DFT-r2SCAN run on V₅Ga₄ (space group No. 139) finished: minimum V–V interatomic distance = 2.55 Å, V–Ga nearest-neighbor distance = 2.58 Å
DFT-r2SCAN run on ZnTe2O5 (space group Pbcn) finished: Te–O nearest-neighbor distance = 1.87 Å, Zn–O nearest-neighbor distance = 2.08 Å
r²SCAN+rVV10 run on MnZrSe3 (space group P21/m) finished: Mn–Se nearest-neighbor distance = 2.57 Å, Zr–Se nearest-neighbor distance = 2.65 Å
DFT-r2SCAN run on Hf₆InBi (space group No. 200) finished: minimum Hf–Hf interatomic distance = 2.77 Å, Hf–In nearest-neighbor distance = 3.13 Å, Hf–Bi nearest-neighbor distance = 3.14 Å
DFT-r2SCAN run on Na₃FeSe₃ (space group No. 14) finished: Fe–Se nearest-neighbor distance = 2.37 Å, Na–Se nearest-neighbor distance = 2.88 Å
DFT-r2SCAN run on Ca₃NiIn₃Si₂ (space group No. 189) finished: Ni–In nearest-neighbor distance = 2.79 Å, In–Si nearest-neighbor distance = 2.80 Å, Ca–Ni nearest-neighbor distance = 3.00 Å
r²SCAN+rVV10 run on NbHS₂ (space group No. 160) finished: Nb–H nearest-neighbor distance = 1.92 Å, H–S nearest-neighbor distance = 2.52 Å, Nb–S nearest-neighbor distance = 2.52 Å
DFT-r2SCAN run on Mg₂Co₅SnB₂ (space group No. 127) finished: Co–B nearest-neighbor distance = 2.02 Å, Co–Sn nearest-neighbor distance = 2.58 Å, Mg–B nearest-neighbor distance = 2.58 Å
r²SCAN+rVV10 run on SrCl6F2 (space group P-1) finished: minimum Cl–Cl interatomic distance = 2.01 Å, Sr–F nearest-neighbor distance = 2.41 Å
DFT-r2SCAN run on CuPSe₂ (space group No. 62) finished: P–Se nearest-neighbor distance = 2.19 Å, Cu–Se nearest-neighbor distance = 2.40 Å
r²SCAN+rVV10 run on Cs2MoOS3 (space group Pnma) finished: Mo–O nearest-neighbor distance = 1.74 Å, Mo–S nearest-neighbor distance = 2.20 Å, Cs–O nearest-neighbor distance = 3.16 Å, Cs–S nearest-neighbor distance = 3.49 Å
DFT-r2SCAN run on HfNiAl₂ (space group No. 63) finished: Ni–Al nearest-neighbor distance = 2.39 Å, Hf–Ni nearest-neighbor distance = 2.60 Å
r²SCAN+U run on LuNiO₃ (lutetium nickelate) (space group No. 74) finished: Ni–O nearest-neighbor distance = 1.91 Å, Lu–O nearest-neighbor distance = 2.17 Å
DFT-r2SCAN run on Y₂MgCo₂ (space group No. 15) finished: minimum Co–Co interatomic distance = 2.19 Å, Mg–Co nearest-neighbor distance = 2.68 Å, Y–Co nearest-neighbor distance = 2.87 Å
DFT-r2SCAN run on Al₂GeS₄ (space group No. 12) finished: Al–S nearest-neighbor distance = 2.37 Å, Ge–S nearest-neighbor distance = 2.70 Å
DFT-r2SCAN run on Ta₄Mo₂Ga₃C₃ (space group No. 15) finished: Mo–C nearest-neighbor distance = 2.15 Å, Ta–C nearest-neighbor distance = 2.16 Å, Mo–Ga nearest-neighbor distance = 2.73 Å